Crystal; Symmetry; Case; Method; Remark; Result
B3AlP3As; Pmm2; -; PBEsol; -; "mean density of states in a window of roughly ±0.2 eV centred on E_F 0.098 states/eV per atom; modulus of rigidity (Hill average) 84.35 GPa; VRH Young's modulus 208.4 GPa; ν_H 0.235; theoretical Vickers hardness (H_v, empirical model) 12.74 GPa; aggregate compressional wave velocity V_P 8.495 km/s"
BaAl2Ga2; I4/mmm; -; LDA; -; cell volume per atom 21.4 Å3/atom
TlMgScCl6; P312; -; vdW-DF2; -; E_form -2.11 eV per atom
AuSeO3; P21/m; -; HSE06; -; calculated bandgap energy 0.00 eV
Mg2AgPtSb2; P-4m2; -; r²SCAN; -; "mean density of states in a window of roughly ±0.4 eV centred on E_F 0.243 states/eV per atom; modulus of rigidity (Hill average) 37.02 GPa; VRH Young's modulus 96.21 GPa; highest Γ-point phonon frequency of the simulation cell 255.7 1/cm; mixing energy relative to MgPtSb and MgAgSb in the F-43m structure -8.544 meV per atom; ν_H 0.299"
FePb; Cmmm; -; r²SCAN; -; "mean density of states in a window of roughly ±0.4 eV centred on E_F 0.552 states/eV per atom; spin polarisation near the Fermi level -25.41 %; highest Γ-point phonon frequency of the simulation cell 224.6 1/cm; maximum local spin moment 2.872 μ_B"
MnNi3Ga2; P-3m1; biaxially strained by -1.5% in the (0001) plane; r²SCAN; -; "cell length a 4.008 angstrom; length of lattice vector c 5.077 angstrom; crystallographic density D_x 8.711 g/cm^3; mean distance to the closest neighbouring atom 2.433 angstrom; distance from nickel to the closest atom in its first coordination shell 2.398 angstrom; longest Ni–X distance (X = first-shell neighbor) 3.009 angstrom"
Zr3SnO; Pm-3m; -; PBEsol; without LO-TO splitting; highest phonon wavenumber at q = 0 (without LO–TO splitting) 473 1/cm